Computed values

| crystal | case | theory | remark | core-level O 1s binding energy (from the vacuum level, calibrated to one measured line) [eV] | core-level O 1s binding-energy shift (relative to the substrate's own line) [eV] |
|---|---|---|---|---|---|
| hydroxylated tetragonal SrTiO3(001), SrO-ended, with 3.3 OH that bridge two Sr and 3.3 lattice OH per nm² | surface O atom (bonded to H and 2 Sr; accepting an H bond from O; level with the surface's top heavy atom; one of 4 alike) | PBEsol ΔSCF on r2SCAN+rVV10 geometries | its lab check passed, but had no case like this; the real surface's full reconstruction is left out; the surface is metastable, as it has a lower form | 534.60 | 1.89 |